Within optB86b-vdW, a 3-layer stack of MoS2 in AbA CaC AbA stacking (sites lettered from the bottom, anions in capitals) (remark: not checked against measurements) is found to have a mean electrostatic potential at layer 2's atoms minus layer 1's (from the bottom) of 65.0 mV and a mean electrostatic potential at layer 3's atoms minus layer 2's (from the bottom) of -65.0 mV.
Within transition-state theory on optB88-vdW//r2SCAN+rVV10, the reaction O-H* + Ru(tmm)(CO)3 → O-Ru(CO)3(tmm·H)* (Ru(tmm)(CO)3 = tricarbonyl(trimethylenemethane)ruthenium) at a full inhibitor layer of bis(dimethylamino)dimethylsilane (bound by SiMe2(NMe2)2 + H* → SiC4H12N* + C2H7N; 1.9 per nm²) on disordered RuO2 layer on Ru(0001), with 3.8 OH per nm² (a model of ruthenium's native oxide) (1.57 nm² cell, gas at 10 Pa) (remark: not checked against measurements; from a constrained structure, not a true saddle; its electronic state is in doubt; one patch of a glass that a learned potential made; other bonds change too; the true top may be higher; with estimated vibrations) is found to have a log10 of the reverse rate constant in s⁻¹ (250 °C) of 9.9.